a silicon dangling bond back-bonded to three silicon atoms near the interface of SiO2 with Si(001) (0.7 Å into the Si from interface 2, total charge -1, reaction: Si-H + H in a bond of the channel → bare Si + H2) was studied in r²SCAN + transition-state theory with a kT/h prefactor (remark: one path at one site in one model; the bonds that change differ from those named; the same calculation in HSE06 missed its lab check), where its log10 of the ZPE-corrected forward rate constant in s⁻¹ at 125 °C equals 4.4, its log10 of the ZPE-corrected forward rate constant in s⁻¹ at 400 °C equals 8.1, its common logarithm of the zero-point-corrected back-reaction rate in s⁻¹ at 125 °C equals 0.8 and its common logarithm of the zero-point-corrected back-reaction rate in s⁻¹ at 400 °C equals 6.0.

Within r²SCAN+rVV10 + transition-state theory with a kT/h prefactor, an O vacancy in the near-interface region of the SiO2/4H-SiC stack with polar interfaces, model 3 (0.6 Å into the amorphous SiO2 from interface 2, the C face, (000-1), of 4H-SiC against SiO2, total charge 0, reaction: Si-C + HF → Si-F + H-C) (remark: one path at one site in one model; may include a change elsewhere in the stack; not checked against measurements) is found to have a log10 of the ZPE-corrected forward rate constant in s⁻¹ at 125 °C of -16.8, a log10 of the ZPE-corrected forward rate constant in s⁻¹ at 400 °C of -4.4, a common logarithm of the zero-point-corrected back-reaction rate in s⁻¹ at 125 °C of -27.0 and a common logarithm of the zero-point-corrected back-reaction rate in s⁻¹ at 400 °C of -10.5.